Crystal  Space group  Case  Theory  Remark  Result
trigonal Co1 Mn1 O6 W1  P-31c, #163  -  r2SCAN+U  -  √⟨u_c²⟩ of Co at 298 K 0.077 Å; r.m.s. amplitude of thermal vibration of Co transverse to the c-axis at T = 298 K 0.072 Å; √⟨u_c²⟩ of Mn at 298 K 0.068 Å; r.m.s. amplitude of thermal vibration of Mn transverse to the c-axis at T = 298 K 0.057 Å; √⟨u_c²⟩ of W at 298 K 0.070 Å; r.m.s. amplitude of thermal vibration of W transverse to the c-axis at T = 298 K 0.057 Å
rhombohedral Al3 Cs2 F12 Li1  R-3m, #166  hole transport  HSE06 + SOC  The holes are so heavy that they may hop rather than move in bands, which the calculation assumes  900 K Seebeck coefficient when doped to 1e+18 carriers per cubic centimeter 935 μV K⁻¹; 900 K Seebeck coefficient when doped to 1e+19 carriers per cubic centimeter 737 μV K⁻¹; 900 K Seebeck coefficient when doped to 1e+20 carriers per cubic centimeter 538 μV K⁻¹; 900 K Seebeck coefficient when doped to 1e+21 carriers per cubic centimeter 340 μV K⁻¹
C-type Sc2O3  -  conduction electrons  HSE06 + SOC  -  600 K Seebeck coefficient when doped to 1e+18 carriers per cubic centimeter -592 μV K⁻¹; 600 K Seebeck coefficient when doped to 1e+19 carriers per cubic centimeter -395 μV K⁻¹; 600 K Seebeck coefficient when doped to 1e+20 carriers per cubic centimeter -205 μV K⁻¹; 600 K Seebeck coefficient when doped to 1e+21 carriers per cubic centimeter -63 μV K⁻¹
rhombohedral As1 Bi1 Se3  R3m, #160  -  HSE06 + SOC  -  carrier concentration n = p in the undoped material at 300 K 8.1e+14 cm^-3; carrier concentration n = p in the undoped material at 600 K 2.6e+17 cm^-3; carrier concentration n = p in the undoped material at 900 K 2.7e+18 cm^-3
C-type Dy2O3  -  -  DFT (r2SCAN)  -  root-mean-square displacement of Dy along one axis at 0 K 0.029 Å; root-mean-square displacement of O along one axis at 0 K 0.054 Å
tetragonal Al2 B1 La1 Ru2  P4/mmm, #123  -  DFT (r2SCAN)  -  plasma frequency along the a axis 2.8 eV; plasma energy along the c axis 3.6 eV
tetragonal ordered Ba0.5Sr0.5ZnF4  I-4, #82  T/K = 300  DFT (r2SCAN)  -  lattice thermal conductivity along the a axis 1.3 W m⁻¹ K⁻¹; κph ∥ b 1.3 W m⁻¹ K⁻¹; lattice thermal conductivity along the c axis 1.1 W m⁻¹ K⁻¹
orthorhombic MgGeN2  Pna21, #33  hole transport  HSE06 + SOC  -  peak τ-scaled power factor σS²/τ at 300 K 8.5 ×10¹⁰ W/(m K² s); peak τ-scaled power factor σS²/τ at 600 K 24 ×10¹⁰ W/(m K² s); peak τ-scaled power factor σS²/τ at 900 K 34 ×10¹⁰ W/(m K² s)